a-Al2O3 with an OH site density of 7.2 sites/nm², reaction [C6H6N]* + WOCl4 → Cl* + [C6H6N]WOCl3 at a full inhibitor layer of aniline (bound by aniline + OH* → C6H6N* + H2O; 4.5 per nm²), 1.11 nm² supercell, gas pressure 10 Pa
functional: transition-state theory on HSE06-D3(BJ)//r2SCAN+rVV10
remark: not checked against measurements; from a constrained structure, not a true saddle; one patch of a glass that a learned potential made; the constraint may raise the top; the slab has a lower form; with estimated vibrations
log10 of the reaction probability per surface collision at 400 °C: -15.5

clean TiN(100), reaction [C6H6N]* + Mo(PhEt)2 → [C6H6N]Mo(PhEt)* + PhEt (Mo(PhEt)2 = bis(ethylbenzene)molybdenum) at a full inhibitor layer of aniline (bound by aniline → C6H6N* + ½ H2; 4.5 per nm²), less one molecule per cell,, 1.78 nm² supercell, gas pressure 10 Pa
functional: transition-state theory on optB88-vdW//r2SCAN+rVV10
remark: not checked against measurements; a higher saddle may lie on the way; a structure isn't fully relaxed; no saddle was found; the products lie above the transition state; with estimated vibrations
log10 of the reaction probability per surface collision at 250 °C: -10.5

bare a-HfO2, reaction [C6H5N]H* + MoO2Cl2 → [C6H5N]MoO2Cl* + HCl at a full inhibitor layer of aniline (bound by aniline → C6H6N* + H*; 1.7 per nm²), less one molecule per cell,, 1.19 nm² supercell, gas pressure 10 Pa
functional: transition-state theory on optB88-vdW//r2SCAN+rVV10
remark: not checked against measurements; one patch of a glass that a learned potential made; the reference layer relaxed to a lower form; with estimated vibrations
log10 of the reaction probability per surface collision at 400 °C: 0.0

clean Mo(110) surface, reaction MoO2Cl2 → MoO2Cl* + Cl* at a full inhibitor layer of iodoethane (bound by EtI → C2H5* + I*; 2.6 per nm²), less one molecule per cell,, 1.54 nm² supercell, gas pressure 10 Pa
functional: transition-state theory on rev-vdW-DF2//r2SCAN+rVV10
remark: not checked against measurements; an upper limit; the inhibitors move aside, over an unknown barrier; with estimated vibrations
log10 of the reaction probability per surface collision at 400 °C: 0.0